Simulation summary

r2SCAN meta-GGA run on Ag5Fe4Ga3Se12 (No. 1) finished: theoretical density = 5.47 g/cc, energy above the convex hull of competing phases = 34 meV per atom, cohesive energy = 3.41 eV/atom
r2SCAN meta-GGA run on CeTh3O8 (C2/m) finished: theoretical density = 9.30 g/cc, energy above the convex hull of competing phases = 6 meV per atom, cohesive energy = 7.78 eV/atom
r2SCAN meta-GGA run on Ag8CdAl6TcF32 (P-1) finished: theoretical density = 5.15 g/cc, energy above the convex hull of competing phases = 49 meV per atom, cohesive energy = 4.37 eV/atom
r2SCAN meta-GGA run on IrSe2 (P-3m1) finished: theoretical density = 9.52 g/cc, energy above the convex hull of competing phases = 86 meV per atom, cohesive energy = 4.39 eV/atom, DOS at EF = 0.62 per eV per atom
r2SCAN meta-GGA run on VZn (Cmme), no spin finished: theoretical density = 7.14 g/cc, cohesive energy = 3.10 eV/atom, DOS at EF = 0.50 per eV per atom
r2SCAN+rVV10 run on KCuSi10O21 (P2/c) finished: theoretical density = 2.70 g/cc, energy above the convex hull of competing phases = 51 meV per atom, cohesive energy = 6.28 eV/atom
r2SCAN meta-GGA run on Sr3Al10Si2 (No. 12) finished: theoretical density = 3.02 g/cc, energy above the convex hull of competing phases = 32 meV per atom, cohesive energy = 3.64 eV/atom, DOS at EF = 0.33 per eV per atom
r2SCAN+D4 run on (C16H17ONSe)(C16H17O2N) (No. 1) finished: theoretical density = 1.47 g/cc, energy above the convex hull of competing phases = 186 meV per atom
revTPSS run on alpha-tungsten monoboride finished: theoretical density = 15.78 g/cc, DOS at EF = 0.29 per eV per atom [observed: density = 16 g/cm³ (tetragonal, X-ray density)]
r2SCAN+rVV10 run on Ba2Mg4Mn2Rh3Pd4 (No. 166) finished: theoretical density = 6.59 g/cc, cohesive energy = 4.09 eV/atom, DOS at EF = 0.422 per eV per atom
r2SCAN meta-GGA run on Mg7Cd3O10 (No. 123) finished: theoretical density = 5.20 g/cc, energy above the convex hull of competing phases = 73 meV per atom, cohesive energy = 4.56 eV/atom
r2SCAN+U run on LiBa8Mg2MnMo4O24 (No. 139) finished: theoretical density = 6.17 g/cc, energy above the convex hull of competing phases = 1 meV per atom
r2SCAN+rVV10 run on BiRu2O6 (No. 162) finished: theoretical density = 7.41 g/cc, energy above the convex hull of competing phases = 40 meV per atom, cohesive energy = 4.87 eV/atom
r2SCAN+rVV10 run on NaGeSiN3 (Cc) finished: theoretical density = 4.07 g/cc, energy above the convex hull of competing phases = 3 meV per atom, cohesive energy = 4.90 eV/atom
r2SCAN meta-GGA run on Ba3CuScZrO7 (No. 129) finished: theoretical density = 5.68 g/cc, energy above the convex hull of competing phases = 1 meV per atom, cohesive energy = 6.15 eV/atom
r2SCAN meta-GGA run on Y3SbO7 (No. 63) finished: theoretical density = 5.72 g/cc, energy above the convex hull of competing phases = -53 meV per atom, cohesive energy = 6.41 eV/atom